Computed values

Crystal  Symmetry  Case  Theory  Remark  Formation energy from the elements [eV per atom]
W₂MoS₆  Cm  two-dimensional structure, 1L  vdW-DF-cx  doubtful: it includes the strain energy of another functional's geometry  -0.98
Ga₄AlSb₅  Imm2  -  PBE+D3(BJ)  doubtful: it includes the strain energy of another functional's geometry  -0.10
Hf₃Zr₂C₅  R-3m  -  PBE  -  -0.98
TiNbC₂  R-3m  -  PBEsol  -  -0.81